According to r²SCAN+rVV10, 4H SiC(11$\bar{2}$0) covered by Im$\bar{3}$m Cs(110) (remark: this method failed a lab check: work of separation) has a work of separation of 0.823 J/m^2. According to r²SCAN+rVV10, F$\bar{4}$3m AgI(110) covered by F$\bar{4}$3m CdTe(110) has a work of separation of 0.555 J/m^2, a minimum distance across the interface d$_{min}$ of 2.71 Å and an interface dipole barrier of -0.419 eV. At the r²SCAN+rVV10 level, Fm-3m Na2Se(111) on P63/mmc GaS(0001) shows a work of separation of 0.209 J/m^2, a minimum distance across the interface d$_{min}$ of 2.97 Å and an interface dipole barrier of -0.236 eV. At the r²SCAN+rVV10 level, P$\bar{4}$2$_1$m AgYTe$_2$(001) covered by Fm$\bar{3}$m KBr(100), coincidence cell 2 shows a work of separation of 0.274 J/m^2, a minimum distance across the interface d$_{min}$ of 3.02 Å and an interface dipole barrier of -1.41 eV. At the r²SCAN+rVV10 level, Immm RbO(011) covered by Fm$\bar{3}$m BaO(100), coincidence cell 2 shows a work of separation of 0.242 J/m^2, a minimum distance across the interface d$_{min}$ of 3.03 Å and an interface dipole barrier of 0.561 eV. According to r²SCAN+rVV10, P6$_3$/mmc Pt$_2$B(0001) covered by Im$\bar{3}$m W(111) has a work of separation of 4.35 J/m^2, a minimum distance across the interface d$_{min}$ of 2.55 Å and a contact potential difference of -1.17 eV. According to r²SCAN+rVV10, F-43m CdTe(110) on F-43m Li2AgSb(110) has a work of separation of 0.955 J/m^2, a minimum distance across the interface d$_{min}$ of 2.79 Å and an interface dipole barrier of -0.0849 eV. At the r²SCAN+rVV10 level, Fm-3m Ag(111) on Pm-3m TmTl(110), fit 2 shows a work of separation of 1.98 J/m^2, a minimum distance across the interface d$_{min}$ of 2.81 Å and a contact potential difference of 0.726 eV. According to r²SCAN+rVV10, Fm-3m BaF2(110) on P2/c ScTaO4(110), fit 2 has a work of separation of 0.603 J/m^2, a minimum distance across the interface d$_{min}$ of 2.12 Å and an interface dipole barrier of -2.57 eV. According to r²SCAN+rVV10, Pm$\bar{3}$m SrTiO$_3$(100) covered by Fm$\bar{3}$m Pt(100), coincidence cell 4 (remark: this method failed a lab check: work of separation) has a work of separation of 1.53 J/m^2. According to r²SCAN+rVV10, Im$\bar{3}$m W(110) covered by Fm$\bar{3}$m Rh(110) has a work of separation of 5.58 J/m^2, a minimum distance across the interface d$_{min}$ of 2.49 Å and a contact potential difference of -0.450 eV. According to r²SCAN+rVV10, Fm-3m LiCl(100) on Fm-3m MgS(100), fit 2 has a work of separation of 0.233 J/m^2, a minimum distance across the interface d$_{min}$ of 2.87 Å and an interface dipole barrier of -0.418 eV. At the r²SCAN+rVV10 level, Fm-3m SrF2(111) on P-3m1 La2O2Se(0001) shows a work of separation of 1.36 J/m^2, a minimum distance across the interface d$_{min}$ of 2.45 Å and an interface dipole barrier of 0.152 eV. At the r²SCAN+rVV10 level, P$\bar{6}$m2 NbN(10$\bar{1}$2) covered by Fm$\bar{3}$m Ag(100), coincidence cell 3 shows a work of separation of 2.86 J/m^2, a minimum distance across the interface d$_{min}$ of 2.91 Å and a contact potential difference of 0.203 eV. At the r²SCAN+rVV10 level, I$\bar{4}$2m V$_3$S(100) covered by Fm$\bar{3}$m ZrN(100), coincidence cell 2 shows a work of separation of 3.48 J/m^2, a minimum distance across the interface d$_{min}$ of 1.98 Å and a contact potential difference of -1.44 eV. According to r²SCAN+rVV10, Fm-3m Na2Te(111) on Cmce P(010) has a work of separation of 0.395 J/m^2, a minimum distance across the interface d$_{min}$ of 2.98 Å and an interface dipole barrier of -0.777 eV.